- BaSrCaFeSe6 (space group F-43m): mBEEF density of states within about 0.2 eV of the Fermi energy 0.621 states/eV per atom, spin polarization ratio near the Fermi energy -31.35 %, maximum atom-resolved spin moment 2.709 μ_B
- Zr4GeSi (space group I422, no. 97), -3% (100) biaxial strain: MS-B86bl density of states within about 0.2 eV of the Fermi energy 0.456 states/eV per atom, strain energy per atom 30.83 meV atom⁻¹, direction-averaged in-plane stress σip (positive for tension) -8.666 GPa